| Crystal | Space group | System | Theory | Result |
|---|---|---|---|---|
| tetragonal TiCoSi | No. 129 | at 15 GPa | r2SCAN | mean atomic volume 12.2 Å^3/atom |
| Li4Cl3Br | Pm-3m | +2.4% biaxial strain in the (001) plane, other dimensions held | TASK | calculated lowest direct band-gap energy E$_{dir}$ 8.896 eV |
| tetragonal InGa$_{2}$P$_{2}$As | No. 119 | +3.6% biaxial strain in the (001) plane | SCAN0 | calculated E$_{gap}$ 1.79 eV |
| tetragonal InCuHgSiS$_{4}$ | No. 82 | - | PBEsol | heat of formation -0.31 eV/atom |
| InGa2Al | Pmmm | - | PBEsol | mean atomic volume 19.6 Å^3/atom |
| HgZn5S3Se3 | P3m1 | - | BEEF-vdW | m$_{e}$* 0.10 m0 |
| rhombohedral NiPtF$_{6}$ | No. 148 | -1.5% biaxial strain in the (10-10) plane | PBEsol+U | maximum local spin moment 1.791 μ_B |
| LiZnSb | F-43m | - | PBEsol on HSE06 bands with spin–orbit coupling | orientation-averaged electron mobility at 300 K 202.7 cm²/Vs; isotropically averaged hole mobility (T = 300 K) 423.4 cm²/Vs |